According to r2SCAN+rVV10, monolayer PtTe2 on 1T-TaSe2 has a VL shift on addition of the two-dimensional layer of -0.388 eV.
According to r2SCAN+rVV10, the Bi2Se3 monolayer/Cu(100) interface (remark: the sheet didn't stay whole) has a VL shift on addition of the two-dimensional layer of 0.260 eV.
According to r2SCAN+rVV10, the InSe monolayer/Cu(100) interface has a VL shift on addition of the two-dimensional layer of -0.170 eV.
At the r2SCAN+rVV10 level, monolayer WSe2 on Ga(010) shows a VL shift on addition of the two-dimensional layer of -0.292 eV.
At the r2SCAN+rVV10 level, the BiOI monolayer/1T-TaS2 interface shows a VL shift on addition of the two-dimensional layer of -0.123 eV.
According to r2SCAN+rVV10, the PtSe2 monolayer/Ir(110) interface has a VL shift on addition of the two-dimensional layer of 0.019 eV.